First-principles data

harmonic transition-state theory on rev-vdW-DF2 run on decomposition of adsorbed Al(C2H5)F2 to adsorbed AlF2 and adsorbed C2H5 on Al/Rh-terminated RhAl(110) (remark: this method missed its lab check on barriers) finished: log10 k_fwd (s⁻¹) at 200 °C = 5.0, log10 k_fwd (s⁻¹) at 300 °C = 6.2, log10 k_fwd (s⁻¹) at 400 °C = 7.1, log10 of the reverse rate constant in s⁻¹ at 300 °C, per site at unit coverages = 6.3, log10 of the reaction probability per gas-surface collision at 300 °C = 0.0
harmonic transition-state theory on rev-vdW-DF2 run on H loss from cyclic CH2CH2CH2CHCH* to cyclic CH2CH2CHCHCH* and adsorbed H on Al-terminated RuAl(100) (remark: this method missed its lab check on barriers) finished: log10 k_fwd (s⁻¹) at 200 °C = 4.8, log10 k_fwd (s⁻¹) at 300 °C = 6.2, log10 k_fwd (s⁻¹) at 400 °C = 7.3, log10 of the reverse rate constant in s⁻¹ at 300 °C, per site at unit coverages = 6.8, log10 of the reaction probability per gas-surface collision at 300 °C = -2.6
rev-vdW-DF2//r2SCAN+rVV10 run on a-HfO2 slab with 6.7 surface OH per nm², reaction O-H* + Hf(MeCp)2Me2 → O-Hf(MeCp)2Me* + CH4 (Hf(MeCp)2Me2 = dimethylbis(methylcyclopentadienyl)hafnium), 1.19 nm² cell (remark: r2SCAN+rVV10 missed its lab check on barriers; a higher saddle may lie on the way; an approximate top, which may be no true saddle; one patch of a glass that a learned potential made) finished: energy of the transition state with respect to the separated reactants = -0.29 eV
RPBE//rev-vdW-DF2 run on reaction Ir(EtCp)(cod)* → Ir(cod)* + (EtCp)* on Ir(111) precovered with 0.6 (EtCp) per nm², 1.61 nm² cell, cod: 1,5-cyclooctadiene (remark: a lower path, on which other bonds change too, may exist; any barrier to entering the layer is left out; the saddle is mainly another motion than the bond's breaking) finished: transition-state level on the energy profile, with the gas-phase reactant as zero = 2.05 eV
CCSD(T)//ωB97X-D3(BJ) run on gaseous GeI2, name: diiodogermylene finished: IP_vert = 8.96 eV
DFT (r2SCAN) run on monoclinic gallium oxide, Li atom occupying a Ga lattice site, on the 4i site with 4 O neighbours at a mean 1.85 Å (remark: this charge state isn't settled) finished: nearest-neighbour Li–O distance, charge state +1 = 1.85 Å, off-center distance of the Li dopant, charge state +1 = 0.15 Å, nearest-neighbour Li–O distance, charge state 0 = 1.86 Å, off-center distance of the Li dopant, charge state 0 = 0.12 Å
optB88-vdW//rev-vdW-DF2 run on AlH(CH3)I(ads) → AlHI(ads) + CH3(ads) on Al3Ta(110) with Al termination (remark: this method puts whole depositions too far uphill) finished: reaction energy at infinite separation of the adsorbed species = 0.67 eV
PBE0-D3(BJ)/SMD//B3LYP-D4 run on the aqueous oxidation of the Ge-S bond of GeH2(OH)-SGeH3 (a cluster model of GeS2) by H2O2, 3 further explicit waters, etchant at 1 mol/L, multistep oxidation (remark: this method missed its lab check; no saddle was found, so a constrained structure stands in for it) finished: Gibbs energy ΔG of transition state 3 (germanium–oxygen bond formation) at 25 °C with respect to the reactants at infinite separation = -100.8 kJ mol⁻¹
HSE06-D3//r2SCAN+rVV10 run on XeF2 adsorbed on freestanding monolayer h-BN, coverage 0.74 per nm², reacted: split into Xe (unbound) and 2 × F (on B), 2 Xe-F bonds opened (remark: not checked against measurements; other products may be lower) finished: reactive adsorption energy from the gas (negative if exothermic) = 0.07 eV
DFT (r2SCAN) run on Ag impurity in the (111) Σ7 twist grain boundary of FCC Cu, substituting on the most compressed Cu site, one solute atom per 1.16 nm² (remark: this method missed its lab check) finished: solute segregation energy, referenced to a substitutional site in bulk Cu (negative values favour segregation) = 0.00 eV
binary-encounter-Bethe (BEB) theory on Hartree-Fock orbitals with an ωB97M-V threshold run on gaseous Al(NEtMe)2, name: bis(ethylmethylamido)aluminium (remark: not checked against measurements) finished: 8 eV total electron ionisation (EI) cross-section = 0.221 Å², 10 eV total electron ionisation (EI) cross-section = 0.835 Å², 12 eV total electron ionisation (EI) cross-section = 1.75 Å², 15 eV total electron ionisation (EI) cross-section = 3.71 Å², 20 eV total electron ionisation (EI) cross-section = 8.73 Å², 30 eV total electron ionisation (EI) cross-section = 16.2 Å²
rev-vdW-DF2 run on the reaction cyclo[C(CH2CH3)CH2CH2CHCH]* → EtCpH* + H* on Si-terminated NiSi2(111), EtCpH: 1-ethylcyclopentadiene (remark: this method missed its lab check; the barrier may be too low, as DFT didn't follow the whole path) finished: activation barrier relative to the adsorbed reactant = 1.17 eV
RPBE//r2SCAN+rVV10 run on rutile TiO2(110) slab chlorinated to 2.6 terminal Cl and 2.6 bridging Cl per square nanometer, etch step *TiCl2 + *O + HF(g) + H2O(g) → *TiCl2-F + *O-H + H2O(g) (HF splitting its H-F bond over TiCl2 and O, with H2O as the proton's relay), at a site where one Ti atom starts bonded to O at 1.83, O at 1.84, O at 1.96, O at 2.01, Cl at 2.47, Cl at 2.50 Å, 1.15 nm² cell (remark: not checked against measurements; includes the strain of a crowded layer; sensitive to the slab's thickness) finished: co-adsorption energy of both molecules before reaction (negative if bound) = -0.65 eV
hybrid DFT (HSE06) run on lithium- and phosphorus-codoped wurtzite AlN, with 16.7% and 16.7% of cation sites occupied, respectively, stress-free, one quasi-random Al32Li8P8N48 cell finished: basal-plane static dielectric constant at fixed strain = 10.50, static dielectric constant along c at fixed strain = 11.48
DFT (r2SCAN) run on amorphous In-Ga oxide (In:Ga = 1:5), O atom (neighbours Ga at 1.81 Å (which has 4 O), In at 2.13 Å (5 O), In at 2.13 Å (6 O); 2.44 Å from the defect) at interstitial H (charge 0; as H on metal; nearest metals Ga at 2.2 Å, In at 2.8 Å, Ga at 2.8 Å, Ga at 3.0 Å and Ga at 3.1 Å) (remark: a learned potential made the glass; the structure isn't a minimum in HSE06; this form is never the stable one in HSE06) finished: s-projected atomic spin population (PAW sphere) = 0.004 electrons, α minus β p-electron population in the atom's PAW sphere = 0.075 electrons
DFT (PBEsol) run on β-Si3N4(0001) covered with NH2 (6.0 nm⁻²) and NH (6.0 nm⁻²), band of the N-H stretch of weakly hydrogen-bonded NH bonded to two Si (one mode per cell) at the reacting site before the step N-H* + SiMe2(NMe2)2 → N-SiMe2(NMe2)* + HNMe2, 1.5 nm² cell (remark: not checked against measurements) finished: I_IR per cell (E ⊥ surface) = 18 km/mol